HISS predicts that ZnAgGd2(1 1 0) surface in P4/mmm (film thickness 5.1 Å) has a density of states within about 0.2 eV of the Fermi level of 0.657 states/eV per atom, a spin polarisation near the Fermi level of 37.14 % and a largest spin moment on one atom of 7.450 μB.

r2SCAN meta-GGA gives a (001) surface slab of NiHfSc (~8 Å thick, indexed on the ordered crystal's axes, outermost Sc replaced by Si) (remark: doubtful: the average over energy may be far from the value at the Fermi level itself, and can even change the other way) a density of states within about 0.2 eV of the Fermi level of 0.740 states/eV per atom.

HSE06 hybrid DFT gives W6V5Ta(0 0 1) surface in Immm (film thickness 13.0 Å) a density of states within about 0.2 eV of the Fermi level of 0.700 states/eV per atom.

HSE06 hybrid DFT predicts that Al4Ni5Zr(1 1 0) surface in P4/mmm (film thickness 4.1 Å) (remark: doubtful) has a density of states within about 0.2 eV of the Fermi level of 0.454 states/eV per atom.

DFT (PBEsol) predicts that In6Pd2Rh(0001) surface in P-3m1 (film thickness 10.8 Å) (remark: doubtful) has a density of states within about 0.2 eV of the Fermi level of 0.494 states/eV per atom.

HSE06 hybrid DFT gives Ga2Mo2Ti(1 0 0) surface in P4/mbm (film thickness 10.0 Å) a density of states within about 0.2 eV of the Fermi level of 0.518 states/eV per atom.

r2SCAN meta-GGA gives Al3CoRh2(1 1 0) surface in P4/mmm (film thickness 8.3 Å) a density of states within about 0.2 eV of the Fermi level of 0.331 states/eV per atom, a spin polarisation near the Fermi level of -20.84 % and a largest spin moment on one atom of 1.187 μB.

AM05 gives the (110) surface of Mg3Y4Ru2 in P2/m (6.8 Å film) a density of states within about 0.2 eV of the Fermi level of 0.693 states/eV per atom.

HSE06 hybrid DFT gives Ag2Au4Ca(1 0 1) surface in I4/mmm (film thickness 8.5 Å) a density of states within about 0.2 eV of the Fermi level of 0.250 states/eV per atom.

DFT (PBEsol) gives platinum monosilicide (PtSi) in I4/mcm a density of states within about 0.2 eV of the Fermi level of 0.183 states/eV per atom.

PBEsol+SOC gives AlCoRh2 in Fm-3m a density of states within about 0.2 eV of the Fermi level of 1.223 states/eV per atom, a largest spin moment on one atom of 1.948 μB and a largest orbital moment on one atom, in size of 0.150 μB.

r2SCAN meta-GGA gives SnNi2Sb(11-20) surface in P-6m2 (film thickness 7.8 Å) a density of states within about 0.2 eV of the Fermi level of 0.706 states/eV per atom.